First-principles data

wurtzite GaN [P63mc], vacancy of Ga, charge 0, spin 3/2, about C3v symmetry, nucleus: N with 4 Ga at 1.94 to 1.96 Å, 3.03 Å from the atom with the most spin, mean of 9 alike by PBEsol on HSE06 geometries → isotropic part of the nitrogen-14 hyperfine tensor 0.88 MHz, dipolar hyperfine coupling T of ¹⁴N (A∥ = A<sub>iso</sub> + 2T) 0.77 MHz, ¹⁴N quadrupole coupling constant e²qQ/h 0.15 MHz, Voronoi atomic spin population ρ 0.044 electrons
4H-carborundum [P6<sub>3</sub>mc], substitutional O impurity at the C site paired with a substitutional B impurity at the C site (O<sub>C</sub>–B<sub>C</sub>), in its lowest form at each charge by HSE06 hybrid DFT (remark: a charge isn't stable at this strain; not checked against measurements) → thermodynamic transition level ε(+1/0) relative to the valence band maximum under -2% biaxial strain in the (001) plane 2.628 eV